{"compound": "Cd2SnGeP3As", "space_group": "Pm", "method": "DFT (PBEsol)", "density of states within about 0.4 eV of the Fermi energy [states/eV per atom]": 0.184, "ΔE relative to the P1 configuration [meV atom⁻¹]": 72.60}
{"compound": "Fe2NbSr3S9", "space_group": "P-3m1", "method": "OFR2", "density of states within about 0.4 eV of the Fermi energy [states/eV per atom]": 0.520, "DOS spin polarization near E_F [%]": -34.56, "maximum site-projected spin moment [Bohr magnetons]": 2.787}
{"compound": "Bi2Ti", "space_group": "Pnma", "system": "cell parameters taken from HfBi2", "method": "BEEF-vdW", "density of states within about 0.4 eV of the Fermi energy [states/eV per atom]": 0.777}
{"compound": "Cr3Fe2S8", "space_group": "R3m", "method": "DFT (PBEsol)", "remark": "doubtful", "density of states within about 0.4 eV of the Fermi energy [states/eV per atom]": 0.555, "DOS spin polarization near E_F [%]": 55.38, "maximum site-projected spin moment [Bohr magnetons]": 2.790}